First-principles data

Ca$_{2}$SnGeS$_{4}$ (P2/m) | DFT (LDA) (remark: without LO-TO splitting) | maximum zone-center phonon frequency (no LO-TO splitting) 265 cm-1
ZrTiN$_{2}$ (Pmma) | PBEsol+DMFT | largest screened d-shell local moment in the paramagnetic phase 0.099 Bohr magnetons | instantaneous d-shell moment (maximum over sites) 1.443 Bohr magnetons | quasiparticle mass enhancement 1/Z 1.139
Ag2Zn2AlGaTe6 (P1), at 1.5 GPa | PBEsol+D3(BJ) | calculated energy band gap 0.30 eV
SrMgCu (P4/nmm) | DFT-r2SCAN | intrinsic resistivity at 300 K 16.1 μΩ·cm
WO3 (P4/nmm) | DFT-r2SCAN | calculated energy band gap 0.94 eV; vs experiment: WO3 (phase not stated): band gap = 2.6 eV (direct)
SrCuIn$_{2}$Ge (I4mm) | DFT-r2SCAN | DOS within ~0.2 eV of E$_{F}$ 0.238 states/eV per atom | intraband plasma frequency ω$_{p}$ (isotropic average) 4.590 eV | unscreened plasma energy in the basal plane 5.258 eV | ω$_{p}$ ∥ c 2.814 eV | orientation-averaged ρλ product 22.03 10⁻¹⁶ Ω m² | basal-plane ρλ 17.11 10⁻¹⁶ Ω m²
MgCd3SeTe3 (Pm) | DFT-PBEsol (remark: doubtful) | average ε$_{∞}$ 7.843 | orientationally averaged refractive index in the long-wavelength limit 2.800
TiMo3Ga2C2 (P3m1) | DFT-PBEsol | elastic constant C$_{33}$ 309.8 GPa | elastic constant C$_{44}$ 144.6 GPa | isotropic Poisson ratio (VRH) 0.255 | longitudinal acoustic velocity (polycrystalline average) 6.610 km/s | transverse acoustic velocity v$_{T}$ in polycrystalline form 3.792 km/s | Debye temperature from elastic constants 533.4 K
L12 Ni$_{3}$Pd | DFT-PBEsol | lowest q = 0 optical phonon frequency ν$_{opt}$ (minus sign if imaginary) 170.8 cm-1
Ge$_{4}$AsP$_{3}$ (I4mm) | DFT (LDA) | DOS within ~0.2 eV of E$_{F}$ 0.220 states/eV per atom
Fr$_{2}$CuAgSO$_{3}$ (Cm) | DFT-HSE06 | volume per atom 28.5 Å3/atom
Mg3HgS4 (P-43m) | DFT-r2SCAN | unit-cell parameter a 5.719 Å | crystal density 3.567 g/cc | average nearest-neighbor distance 2.462 Å | min. Mg–1NN distance 2.447 Å | longest Mg–neighbour distance in the first coordination sphere 2.447 Å